First-principles data

According to r2SCAN+rVV10, the (100) facet of InSb3S6 (#11) (top layer Sb, then S, from the bulk band edges) has an ionization energy of 5.13 eV.

According to r²SCAN, the (101) facet of KMgP (#129) (top layer K, then Mg, from the bulk band edges) has an ionization energy of 2.81 eV.